DFT results

Sc2CuSe (Cmcm) by r2SCAN meta-GGA → mass density 5.05 g/cm3, formation energy with respect to competing phases 18 meV per atom, E_coh 4.65 eV/atom, density of states at the Fermi level 0.53 per eV per atom
BaMn2O4 (P2_1/m) by r2SCAN meta-GGA → mass density 5.33 g/cm3, formation energy with respect to competing phases 21 meV per atom, E_coh 5.23 eV/atom
Zr3Ti2Si3 (P6_3/mcm) by r2SCAN meta-GGA → rigidity modulus 97 GPa, Young's modulus (Y) 236 GPa
Ca2YNbO6 (P2_1/c) by r2SCAN meta-GGA → κ_lat along the a axis at room temperature from the phonon Boltzmann equation in r2SCAN 2.58 W/(m·K), κ_L along b at room temperature (r2SCAN, phonon BTE) 2.72 W/(m·K), lattice contribution to the c-axis thermal conductivity at room temperature from Boltzmann transport theory at the r2SCAN level 2.69 W/(m·K), MFP below which phonons contribute 50% of κ_lat at room temperature (r²SCAN, BTE) 14.2 nm, average lattice thermal conductivity κ_L at room temperature without isotope scattering (Boltzmann transport equation, r2SCAN) 2.74 W/(m·K), four-phonon contribution to the total scattering rate of heat-carrying phonons at room temperature (BTE, r2SCAN) 20.1 %